Within HSE06 ΔSCF on r²SCAN geometries, F on O's site in α-quartz SiO2 in P3221 (charge -1, atom: O with 2 Si at 1.59 to 1.74 Å, 2.4 Å from the defect) (remark: such values missed their lab check) is found to have a core-level O 1s binding-energy shift (relative to the perfect crystal) of -2.25 eV.
An O atom (bonded to C and Si, and to Hf of the surface) of intact adsorbed SiMe3(OEt) on hydroxylated (-111) face of monoclinic-phase HfO2 bearing 2.3 terminal and 2.3 bridging OH groups per square nanometer (coverage 0.76 × 10¹⁴ cm⁻²) was studied in r²SCAN ΔSCF on r²SCAN+rVV10 geometries (remark: not checked against measurements), where its core-level O 1s binding-energy shift (relative to O bonded to C and Si in gaseous SiMe3(OEt)) equals 0.42 eV, its initial-state part of the O 1s shift (relative to O bonded to C and Si in gaseous SiMe3(OEt)) equals 1.89 eV and its final-state (screening) part of the O 1s shift (relative to O bonded to C and Si in gaseous SiMe3(OEt)) equals -1.47 eV.
An O atom (neighbours Ga at 1.86 Å (which has 5 O), Ga at 1.86 Å (3 O), Ga at 2.16 Å (5 O); 3.13 Å from the defect) at an O vacancy (charge 0; the missing O was bonded to 1 In and 2 Ga; nearest metals Ga at 1.4 Å, Ga at 1.5 Å, In at 2.3 Å, In at 3.3 Å and In at 3.7 Å) in a-InGaZnO4 model prepared by cooling at 270 K/ps was studied in LAK ΔSCF on r²SCAN geometries (remark: not checked against measurements; a learned potential made the glass; includes a lasting rearrangement of the glass), where its core-level O 1s binding-energy shift (relative to its element's mean in the defect-free film) equals 0.19 eV.
Within HSE06 ΔSCF, an O atom (bonded to 2 Si at 1.62 Å with an angle of 163°; 3.1 Å from the defect's centre; 0.7 Å into the amorphous SiO2 from the interface) at a Si dangling bond (backed by three Si, a centre of the Pb family) (charge +1; 1.1 Å into the Si from the interface) in a stack of nitrided SiO2 film on the Si(110) substrate (remark: atoms' shifts narrowly missed their lab check; one small model of the interface) is found to have a core-level O 1s binding-energy shift (relative to the same atom without the defect) of 0.47 eV.
An O atom (of a hydroxyl; neighbours In at 2.31 Å (which has 6 O), In at 2.32 Å (6 O), In at 2.49 Å (6 O); H at 0.970 Å; 0.97 Å from the defect) at interstitial H (charge -1; as a hydroxyl; nearest metals In at 2.6 Å, In at 2.7 Å, In at 2.7 Å, In at 2.8 Å and In at 2.9 Å) in amorphous In2O3 was studied in HSE06 ΔSCF on r²SCAN geometries (remark: a learned potential made the glass; it may ionize in a larger cell; metals trap two of the electrons, and in HSE06 such forms are almost never as stable as charge +1; without the cell's charged background, about 0.2 eV higher per unit of positive charge), where its core-level O 1s binding-energy shift (relative to its element's mean in the defect-free film) equals 1.30 eV.
Within LAK ΔSCF on r²SCAN geometries, an O atom (neighbours Ga at 1.85 Å (which has 4 O), Ga at 1.99 Å (5 O), In at 2.15 Å (6 O); 2.32 Å from the defect) at interstitial H (charge -1; as H on metal; nearest metals Ga at 1.6 Å, Ga at 2.0 Å, Ga at 2.4 Å, In at 3.1 Å and Ga at 3.2 Å) in amorphous oxide of In and Ga in the atomic ratio 1:5 (remark: not checked against measurements; a learned potential made the glass; usually not the lowest form at this charge; without the cell's charged background, about 0.2 eV higher per unit of positive charge) is found to have a core-level O 1s binding-energy shift (relative to its element's mean in the defect-free film) of -1.23 eV.